DFT results

When an interstitial F atom (F_i) in cubic Sc2O3 (space group Ia-3) is calculated with DD-RSH-CAM (remark: the guest may have taken a host atom's site), the distance from the F atom to its nearest neighbour, Sc (charge +3) is 2.12 Å, the distance from the F atom to its nearest neighbour, Sc (charge +2) is 2.20 Å and the distance from the F atom to its nearest neighbour, Sc (charge +1) is 2.20 Å.